First-principles data

r2SCAN meta-GGA gives tetragonal TaFe2B2 (I4/mmm) a DOS at EF with SOC of 0.43 per eV per atom and a cohesive energy including spin-orbit coupling of 6.26 eV per atom.
r2SCAN meta-GGA gives D023-vanadium trialuminide (I4/mmm) a Drude plasma frequency of 3.28 eV, a Fermi-surface rms average of vF of 3.45 ×10⁵ m/s, an electrical resistivity times electron MFP of 16.8 ×10⁻¹⁶ Ω m², a minimum plasma frequency of 2.45 eV, a maximum plasma frequency of 3.62 eV and a resistivity scaling figure of merit ρλ for the best axis of 14.1 ×10⁻¹⁶ Ω m².
r2SCAN+rVV10 gives hexagonal Ba2RhCu (P6_3/mmc) a Ba 5p PDOS per atom integrated over occupied states of 6.0, an occupied Ba 5p band centre relative to EF of -13.86 eV, a Rh 4d PDOS per atom integrated over occupied states of 8.9, an occupied Rh 4d band centre relative to EF of -1.75 eV, a Cu 3d PDOS per atom integrated over occupied states of 9.8 and an occupied Cu 3d band centre relative to EF of -2.80 eV.
r2SCAN+rVV10 gives monoclinic C13H6HgN4OS2 (C2/c) a Vzz at the O nucleus of -17.9 ×10²¹ V/m², an EFG asymmetry (O) of 0.40, an absolute value of eQV_zz/h at the oxygen nucleus of 11.1 MHz, a highest O NQR frequency of 3.22 MHz, a Vzz at the S nucleus of 19.5 ×10²¹ V/m² and an EFG asymmetry (S) of 0.98.